formula; symmetry; system; theory; remark; result; expt.
tantalum trialuminide (TaAl₃); I4/mmm, No. 139; D022 structure, in uniaxial strain normal to (100), lateral lattice held; r²SCAN; "not checked against measurements; in r2SCAN an instability sets in before the peak"; "ideal strength in uniaxial strain (first peak of the true stress) 32.2 GPa; engineering tensile strain at the peak stress 24 %; ratio of the ideal strength to the longitudinal modulus 0.119"; -
anatase (titania); -; N_O, net spin 0 μB at charge +5 and 1 μB at charge +4; HSE; "it has rearranged away from the named sites; one charge is never the lowest (negative U); from an extrapolated curve; such values missed their lab check"; "relaxation energy (charge +4, from the geometry of charge +5) 1.52 eV; Huang Rhys factor (charge +4, from the geometry of charge +5) 34"; -
w-aluminum nitride; -; C_N–Y_Al center, in its lowest form at each charge; DD-r2SCAN; not checked against measurements; "relaxation volume (charge +3, Fermi level at the valence band top) 18.4 Å³; relaxation volume (charge +3, Fermi level at the conduction band bottom) 39.5 Å³; slope of the formation energy with tensile biaxial strain in the (001) plane (charge +3, Fermi level at the valence band top) -228 meV/%; slope of the formation energy with tensile strain under uniaxial stress along [100] (charge +3, Fermi level at the valence band top, minimum over orientations) -117 meV/%; slope of the formation energy with tensile strain under uniaxial stress along [100] (charge +3, Fermi level at the valence band top, maximum over orientations) -43 meV/%"; -
Si₃H₈(ad) → SiH₃SiH₂SiH₂(ad) + H(ad) on Ni/Si-terminated NiSi(111) precovered with CO at 8.6 × 10¹⁴ cm⁻²; -; 1.16 nm² cell; rev-vdW-DF2; "this method missed its lab check on clean surfaces' barriers; the surface itself rearranges; the layer rearranges into a higher form than its reference, and a lower one may exist; the saddle is mainly another motion than the bond's breaking; it binds differently on the clean surface"; energy of the transition state less that on the clean surface, both relative to the gas 1.25 eV; -
amorphous oxide with a metal composition of In:Ga:Zn = 1:3:6; -; "O atom (bonded to 1 In and 2 Zn; 2.92 Å from the defect) at interstitial H (charge -1; as H on metal; nearest metals Zn at 1.6 Å, Zn at 1.7 Å, Zn at 2.9 Å, Zn at 3.1 Å and Zn at 3.2 Å)"; r²SCAN; "such values missed their lab check; a learned potential made the glass; usually not the lowest form at this charge; includes a lasting rearrangement of the glass"; "quadrupole coupling C_Q of ¹⁷O 4.48 MHz; field-gradient asymmetry η 0.15"; -
amorphous ternary oxide containing gallium and zinc in a mole ratio of 2 to 1; -; "O atom (bonded to 3 Ga; 3.64 Å from the defect) (the higher in coupling of 2 such) at interstitial H (charge +1; as a hydroxyl; nearest metals Ga at 2.3 Å, Ga at 2.4 Å, Ga at 2.6 Å, Ga at 3.3 Å and Ga at 3.3 Å)"; HSE06 on r2SCAN geometries; "such values missed their lab check; a learned potential made the glass"; quadrupole coupling C_Q of ¹⁷O 5.09 MHz; -
O-vacancy defect in a-In-Ga-Sn-O of metal composition In:Ga:Sn = 4:1:1 (atomic); -; -; HSE06 (relaxed in HSE06); "a learned potential made the glass; not checked against measurements; the RPA puts such levels lower in energy; leaves out sites that trap nothing; some of its traps are shallow in r2SCAN, and may ionise in a larger cell"; "standard deviation over sites of the transition level (+2/0) 0.47 eV; standard deviation over sites of the transition level (+2/0, after any downhill hop at each charge) 0.48 eV; standard deviation over sites of the transition level (+2/0, with both charges kept at one site) 0.29 eV"; -
O₂(ads) → 2 O(ads) on Ir(211) with 9.1 preadsorbed O atoms per nm²; -; 1.09 nm² cell; RPBE//rev-vdW-DF2; "the layer rearranges into a higher form than its reference, and a lower one may exist; the layer has a lower arrangement that the search missed; the search may have missed a lower arrangement of the layer"; "activation barrier from the adsorbed reactant 0.23 eV; reverse activation barrier from the separately adsorbed products 1.47 eV"; -
intermediate in the aqueous cleavage of the Si-O bond of SiF3-OPO(OH)2 (a cluster model of phosphosilicate glass) by H3PO4; -; "3 further explicit waters, etchant at 1 mol/L, associative path; at this point: adduct"; B3LYP-D4/C-PCM; -; Si-O distance (bond to the leaving group) 1.764 Å; -
amorphous In-Ga-Zn oxide (In:Ga:Zn = 3:2:1); -; "Zn atom (bonded to 5 O; 2.67 Å from the defect) at an O vacancy (charge 0; the missing O was bonded to 1 In, 1 Ga and 1 Zn; nearest metals In at 1.8 Å, Ga at 2.5 Å, Zn at 2.6 Å, Zn at 2.7 Å and In at 3.3 Å)"; r²SCAN; "not checked against measurements; a learned potential made the glass; it may ionize in a larger cell; with the core hole its sign may differ"; "initial-state Zn 1s binding-energy shift (relative to its element's mean in the defect-free film) 0.34 eV; initial-state Zn 1s binding-energy shift (relative to the same atom without the defect) 0.13 eV"; -
amorphous oxide with a metal composition of In:Ga:Zn = 3:1:1; -; "O atom (bonded to 2 In and 1 Ga; 3.55 Å from the defect) at an O vacancy (charge +2; the missing O was bonded to 2 In and 1 Ga; nearest metals Ga at 2.1 Å, In at 2.2 Å, In at 2.3 Å, In at 3.2 Å and Zn at 3.3 Å)"; LAK on r2SCAN geometries; "such values missed their lab check; a learned potential made the glass; includes a lasting rearrangement of the glass"; quadrupole coupling C_Q of ¹⁷O 5.85 MHz; -
Nb on W's site beside P on S's site in free-standing monolayer 2H-WS2; -; -; HSE; not checked against measurements; binding energy (positive if they attract) (between neutral defects) 0.01 eV; -
equiatomic iron-cobalt (CoFe); Pm3̄m, No. 221; -; RPBE; -; lattice constant a 2.874 Å; a = 2.857 Å (CsCl type)
amorphous ternary oxide containing gallium and zinc in a mole ratio of 1 to 2; -; "Ga atom (bonded to 5 O; 3.10 Å from the defect) at an O vacancy (charge 0; the missing O was bonded to 3 Ga and 1 Zn; nearest metals Ga at 1.6 Å, Ga at 1.7 Å, Ga at 2.1 Å, Zn at 2.4 Å and Ga at 3.1 Å)"; r²SCAN; "such values missed their lab check; a learned potential made the glass; the sign means little, as η is near 1"; "quadrupole coupling C_Q of ⁷¹Ga -11.2 MHz; field-gradient asymmetry η 0.90"; -
NH₂ adsorbed on Ru(101̄5) precovered with 2.4 Me-amd per nm²; -; 1.69 nm² cell, Me-amd: N,N'-dimethylacetamidinate; rev-vdW-DF2; -; "net Bader charge on the adsorbate -0.39 e; work function change on adsorption -0.13 eV; highest harmonic wavenumber of the adsorbate 3436 cm-1"; -
attack of aqueous OH⁻, accompanied by N(CH₃)₄⁺, that breaks the Ge–Ge bond of the Ge cluster model GeH(OH)₂-GeH₃; -; 3 further explicit waters, etchant at 1 mol/L, its parts already together, associative path; ωB97M-V/C-PCM//B3LYP-D4; this method missed its lab check; "Gibbs energy of the reactant complex relative to the separated reactants (25 °C) 1.8 kJ/mol; Gibbs energy of the first transition state relative to the separated reactants (Ge-O forms and 2 H transfers, 25 °C) 24.9 kJ/mol; Gibbs energy of the first intermediate relative to the separated reactants (adduct, 25 °C) 7.7 kJ/mol; Gibbs energy of the second transition state relative to the separated reactants (Ge-Ge breaks, 25 °C) 39.6 kJ/mol; Gibbs energy of the second intermediate relative to the separated reactants (with the bond broken and a new group on the center, 25 °C) 28.6 kJ/mol; Gibbs energy of the third transition state relative to the separated reactants (H transfer, 25 °C) 47.6 kJ/mol"; -